Calculated properties

Compound  Space group  System  Theory  Result  experimental value
InGa3Se3S  P3m1  at a pressure of 4.5 GPa  HSE06@PBE  theoretical energy gap 1.4 eV  -
NbCrFe  Cm  -  DFT-PBE  ΔEf -0.1 eV/atom  -
Ga3AlN4  Pmc21  -  HSE06@PBE  theoretical energy gap 3.5 eV  Al0.25Ga0.75N (alloy): optical gap = 4.2 eV (film, nanostructure, 10 K, approximate absorption edge, waveguide layer in GaN quantum dot heterostructure, photoluminescence excitation)
GeSi4C4Sn  P3m1  (10-10)-plane biaxial strain: -2%  DFT-r2SCAN  c lattice constant 13.60 Å; calculated density 4.556 g/cm^3; average nearest-neighbor distance 1.912 Å; shortest C–X distance (X in the first shell) 1.837 Å; first-shell C bond distance (max.) 2.078 Å; (10-10) out-of-plane strain 1.092 %  -